Calculations on MgCd3Se2Te2 (space group Amm2) with PBEsol+D3(BJ) yield a calculated lowest direct bandgap of 0.694 eV. Calculations on La2LuAlO6 (space group R-3) with DFT-r2SCAN (remark: doubtful) yield a hole conductivity effective mass (directional harmonic mean) of 1.514 m_e. With DFT-r2SCAN, we obtain for intermetallic Pt8Ga (space group I4/mmm) a ρ of 19.90 g/cm³, an average nearest-neighbor distance ⟨d_NN⟩ of 2.728 angstrom, a length of lattice vector a of 8.309 angstrom, a unit-cell parameter c of 3.942 angstrom and a mean Pt-site bond distance (CN = 12) of 2.779 angstrom. Calculations on intermetallic Mn2CoGa (space group F-43m) (+2.4% equibiaxial strain in (111)) with DFT-r2SCAN yield a V/N of 13 A^3/atom. Calculations on ordered Mg0.25Cd0.75O (space group P-43m) (+1.5% [110] uniaxial strain) with HLE16 yield a calculated bandgap of 2.2 eV. Calculations on B3N2P (space group I-4m2) (uniaxial ε_[100] = +4.5%, ε_⊥ = 0) with GFN1-xTB (tight binding) yield a strain energy per atom of 27.55 meV atom⁻¹ and an axial stress under uniaxial loading (tensile positive) of 23.82 GPa. Calculations on Li3AsSe4 (space group P-43m) with SevenNet-0 (machine-learned potential) yield a polycrystalline longitudinal elastic wave velocity v_l of 3.154 km/s, a polycrystalline shear wave velocity of 1.596 km/s and a Debye temperature derived from elastic moduli of 183.1 K. Calculations on FeSn2 (space group P4/mmm) with DFT-r2SCAN yield a calculated bandgap of 0.0 eV. With DFT (LDA), we obtain for Ti2P2TeSe (space group Imm2) (remark: doubtful: it includes the strain energy of another functional's geometry) a formation energy of -0.9 eV per atom. Calculations on the indium yttrium aluminum nitride InY2AlN4 (space group I-4) with DFT-r2SCAN (remark: without LO-TO splitting) yield a highest Γ-point phonon frequency of 630 cm^-1. With DFT-r2SCAN, we obtain for intermetallic Mo2CuRh (space group P4/mmm) a ρ of 10.59 g/cm³, an average nearest-neighbor distance ⟨d_NN⟩ of 2.657 angstrom, a length of lattice vector a of 3.758 angstrom, a unit-cell parameter c of 3.978 angstrom and a mean Cu-site bond distance (CN = 12) of 2.710 angstrom. With HISS, we obtain for fluorite-type nickel disilicide (remark: without LO-TO splitting) a highest Γ-point phonon frequency of 347 cm^-1. Calculations on VSnS2Se2 (space group P-3m1) with HSE06+D3(BJ) yield a formation energy of -0.7 eV per atom. Calculations on SrAgI2Br (space group C2) with DFT-PBEsol yield a polycrystalline shear wave velocity of 1.250 km/s and a Debye temperature derived from elastic moduli of 128.4 K. Calculations on Sb2S2Se (space group R-3m) with rVV10 (remark: doubtful: the gap is so narrow that the bands may be inverted) yield an electron effective mass m* of 0.16 m_e. With MS0, we obtain for TaPdIn (space group Cmcm) an electronic density of states near the Fermi level (within about 0.2 eV) of 0.404 states/eV per atom.